{"formula": "monoclinic GaCl2I", "sg": "C2/m", "case": "at 6 GPa", "xc": "r2SCAN+D3(BJ)", "calculated electronic band gap [eV]": 3.38}
{"formula": "TiMnCoSn", "sg": "F-43m", "case": "+1.5% biaxial strain in the (001) plane", "xc": "HISS", "calculated electronic band gap [eV]": 1.14}